Simulation summary

With r²SCAN+rVV10, we obtain for Ga3S4 (P-1) a volume of 22 Å³ per atom.
Calculations on Ca6LiNi3O12 (R-3) with r2SCAN yield a volume of 11 Å³ per atom.
With r²SCANh, we obtain for GaO6SbTi (P4_2nm) a volume of 11 Å³ per atom.
With r2SCAN, we obtain for Cu2O5Ru (P-1) a volume of 10 Å³ per atom.
With r²SCAN+U, we obtain for CuLiO2 (R-3m) a volume of 9 Å³ per atom.
Calculations on N3Ta2 (P-4m2) with r2SCAN yield a volume of 10 Å³ per atom.
With r2SCAN, we obtain for AlHMn4Ti3 (I-4m2) a volume of 13 Å³ per atom.
Calculations on Be3Si3TiZr2 (P6_3/mcm) with r2SCAN yield a volume of 14 Å³ per atom.
Calculations on ordered PdSe0.5S0.5 (Pmc2_1) (no spin) with r²SCAN+rVV10 yield a volume of 18 Å³ per atom.
With r2SCAN, we obtain for La2Mg3N4 (P21/m) a volume of 15 Å³ per atom.
Calculations on MnCu2 (Pmma) with r2SCAN yield a volume of 12 Å³ per atom.
With r²SCAN+rVV10, we obtain for BiIn2Na (Pmma) a volume of 27 Å³ per atom.
With HSEsol, we obtain for HgLi2S2 (P-4m2) a volume of 19 Å³ per atom.
Calculations on Cr2CoGa (P2/m) with r2SCAN yield a volume of 13 Å³ per atom.
With r²SCAN+rVV10, we obtain for C2Fe2Nb (P-1) a volume of 11 Å³ per atom.
With r²SCAN+U, we obtain for Cu3NiO5 (C2/m) a volume of 11 Å³ per atom.